Computed values

In5AsSb4 (space group I-4m2) by PET-OMAD-S (machine-learned potential) => VRH shear modulus G 19.91 GPa, Hill Young's modulus EH 51.78 GPa, c11 73.71 GPa, c12 18.45 GPa, c13 36.04 GPa, c33 60.90 GPa